First-principles data

Compound; Space group; System; Functional; Result
Mo1 P1; -; (11-20) thin film, roughly 10 Å in thickness, outermost P sites occupied by C; DFT-PBE; "average nearest-neighbor distance ⟨d_NN⟩ 2.285 Å; vertical distance between the top and bottom atoms 7.537 Å; separation between a replacement atom and the closest atom in the rest of the thin film 2.056 Å"
gamma-LiAlO2; -; (001) slab, slab thickness = 6.3 Å; DFT-PBE; "average nearest-neighbor distance ⟨d_NN⟩ 1.744 Å; film thickness measured between the outermost atomic centers 4.939 Å; minimum distance between any two atoms 1.676 Å"
AlP; -; sheet; DFT-PBEsol; "average nearest-neighbor distance ⟨d_NN⟩ 2.264 Å; vertical distance between the top and bottom atoms 0.000 Å; mean separation ⟨d⟩ between aluminum and its 3 closest neighbors 2.264 Å"
Al1 Au1; -; (100) thin film, roughly 13 Å in thickness, outermost Al sites occupied by Pb; DFT-PBE; "average nearest-neighbor distance ⟨d_NN⟩ 2.643 Å; vertical distance between the top and bottom atoms 12.91 Å; separation between a replacement atom and the closest atom in the rest of the thin film 3.001 Å"
Ti5VC6; C2/m; (010) surface, 13.6 Å film; DFT-PBEsol; "average nearest-neighbor distance ⟨d_NN⟩ 2.075 Å; film thickness measured between the outermost atomic centers 11.97 Å; minimum distance between any two atoms 2.007 Å"
Rb1 Sn3; -; (0001) thin film, roughly 8 Å in thickness, outermost Rb sites occupied by Li; DFT-PBEsol; "average nearest-neighbor distance ⟨d_NN⟩ 2.940 Å; vertical distance between the top and bottom atoms 4.231 Å; separation between a replacement atom and the closest atom in the rest of the thin film 2.809 Å"
monoclinic Ge1 Sb2 Se1 Te3; Cm; freestanding sheet, 2 ML; rev-vdW-DF2; "average nearest-neighbor distance ⟨d_NN⟩ 2.915 Å; vertical distance between the top and bottom atoms 24.70 Å; average interlayer distance d 13.71 Å"
orthorhombic LiO2; -; (001) slab, slab thickness = 3.9 Å; DFT-PBE; "average nearest-neighbor distance ⟨d_NN⟩ 1.558 Å; film thickness measured between the outermost atomic centers 2.311 Å; minimum distance between any two atoms 1.318 Å"
rhombohedral Na1 Sb1 Te2; R-3m; (11-20) slab, slab thickness = 8.7 Å; DFT-PBEsol; "average nearest-neighbor distance ⟨d_NN⟩ 2.901 Å; film thickness measured between the outermost atomic centers 6.624 Å; minimum distance between any two atoms 2.820 Å"
orthorhombic Hf1 Si4 Ti1; F222; (110) slab, slab thickness = 4.3 Å; DFT-PBE; "average nearest-neighbor distance ⟨d_NN⟩ 2.473 Å; film thickness measured between the outermost atomic centers 3.090 Å; minimum distance between any two atoms 2.403 Å"
trigonal C4 Cs1 Cu1 Ir1 Rb3; P3m1; (11-20) slab, slab thickness = 5.5 Å; DFT-PBEsol; "average nearest-neighbor distance ⟨d_NN⟩ 2.086 Å; film thickness measured between the outermost atomic centers 3.859 Å; minimum distance between any two atoms 1.280 Å"
monoclinic S2 Zr1; P21/c; (001) slab, slab thickness = 15.6 Å; DFT-PBEsol; "average nearest-neighbor distance ⟨d_NN⟩ 2.488 Å; film thickness measured between the outermost atomic centers 14.80 Å; minimum distance between any two atoms 2.351 Å"
wolframite-type MgWO4; P2/c; (010) surface, 11.5 Å film; DFT-PBE; "average nearest-neighbor distance ⟨d_NN⟩ 1.870 Å; film thickness measured between the outermost atomic centers 10.13 Å; minimum distance between any two atoms 1.791 Å"
WMo3O12; Cm; sheet, 2 layers; rev-vdW-DF2; "average nearest-neighbor distance ⟨d_NN⟩ 1.778 Å; vertical distance between the top and bottom atoms 13.55 Å; average interlayer distance d 7.207 Å"
Bi3SbSe4Te2; -; sheet; DFT-PBE; "average nearest-neighbor distance ⟨d_NN⟩ 2.911 Å; vertical distance between the top and bottom atoms 7.293 Å; cell parameter a 4.237 Å; cell parameter along the b axis 7.343 Å; mean separation ⟨d⟩ between bismuth and its 6 closest neighbors 3.074 Å; mean separation ⟨d⟩ between antimony and its 6 closest neighbors 3.013 Å"
TaRu; R-3m; (11-20) surface, 7.3 Å film; DFT-PBEsol; "average nearest-neighbor distance ⟨d_NN⟩ 2.633 Å; film thickness measured between the outermost atomic centers 5.739 Å; minimum distance between any two atoms 2.559 Å"
monoclinic Sb2 Se1 Te2; Pm; (010) slab, slab thickness = 14.7 Å; DFT-PBE; "average nearest-neighbor distance ⟨d_NN⟩ 2.833 Å; film thickness measured between the outermost atomic centers 13.02 Å; minimum distance between any two atoms 2.587 Å"
trigonal As1 In3 P2; P3m1; (11-20) slab, slab thickness = 8.3 Å; DFT (LDA); "average nearest-neighbor distance ⟨d_NN⟩ 2.521 Å; film thickness measured between the outermost atomic centers 7.020 Å; minimum distance between any two atoms 2.494 Å"
trigonal Ce1 O1 S1; P3m1; freestanding sheet, 2 ML; PBE+D3(BJ); "average nearest-neighbor distance ⟨d_NN⟩ 2.464 Å; vertical distance between the top and bottom atoms 24.50 Å; average interlayer distance d 13.54 Å"
Nb2CN; P3m1; (11-20) surface, 8.1 Å film; DFT-PBEsol; "average nearest-neighbor distance ⟨d_NN⟩ 2.001 Å; film thickness measured between the outermost atomic centers 6.646 Å; minimum distance between any two atoms 1.956 Å"
tetragonal Cu1 Na1 Se1; P4/nmm; (100) slab, slab thickness = 4.0 Å; DFT-PBEsol; "average nearest-neighbor distance ⟨d_NN⟩ 2.500 Å; film thickness measured between the outermost atomic centers 2.217 Å; minimum distance between any two atoms 2.382 Å"
hexagonal Ba2 Cl2 P1 Rb1; P-6m2; (11-20) slab, slab thickness = 4.5 Å; DFT-PBEsol; "average nearest-neighbor distance ⟨d_NN⟩ 3.037 Å; film thickness measured between the outermost atomic centers 2.322 Å; minimum distance between any two atoms 2.970 Å"
3R-MoSSe; R3m; sheet, 2 layers; PBE+D3(BJ); "average nearest-neighbor distance ⟨d_NN⟩ 2.446 Å; vertical distance between the top and bottom atoms 9.402 Å; average interlayer distance d 6.160 Å"
thortveitite-type Mg2As2O7; -; (110) slab, slab thickness = 5.2 Å; DFT-PBE; "average nearest-neighbor distance ⟨d_NN⟩ 1.770 Å; film thickness measured between the outermost atomic centers 4.291 Å; minimum distance between any two atoms 1.698 Å"